Calculated properties

Within r2SCAN with semicore states, an O atom (bonded to 2 In, 1 Ga and 1 Zn at 2.01 to 2.19 Å) in amorphous InGaZnO4 (cooled at 3 K/ps) (defect-free, quenched sample 4) (remark: such values missed their lab check; a learned potential made the glass) is found to have a ¹⁷O QCC (C_Q) of 2.14 MHz.

A C atom (in C10H18HfNO; bonded to H, O and 2 C) of the adsorbed product of the step O-Hf(C5H5)(NMe2)2* + iPrOH → O-Hf(C5H5)(NMe2)(OiPr)* + HNMe2 (earlier: HfCp(NMe2)3 binds at O-H and loses NMe2 as HNMe2) on low-cristobalite SiO₂ (101) facet terminated by single silanols at 4.9/nm² (adsorbed at an areal density of 0.61/nm²) was studied in r2SCAN ΔSCF on r2SCAN+rVV10 geometries (remark: its lab check passed, but had no case like this; the product may have lower forms), where its BE(C 1s) relative to E_vac of the surface prior to adsorption (single-line experimental calibration) equals 291.88 eV.